{"compound": "c-boron nitride", "system": "substitutional Si on the B site adjacent to substitutional C on the N site (SiB–CN), charge +1, spin 1/2, about C3v symmetry, nucleus: B with 3 N at 1.56 to 1.58 Å and 1 C at 1.57 Å, 1.57 Å from the atom with the most spin, mean of 3 alike", "method": "DFT-HSE06", "remark": "probably depends on the cell's size; in a test radical the isotropic part was over 25% off the all-electron value", "smallest-magnitude ¹¹B A-tensor principal component [MHz]": -8.36, "intermediate-magnitude principal value of A(¹¹B) [MHz]": -13.7, "largest-magnitude principal value of the ¹¹B hyperfine tensor [MHz]": -15.5, "part of the ¹¹B hyperfine constant a_iso due to core-electron spin polarization [MHz]": -0.85}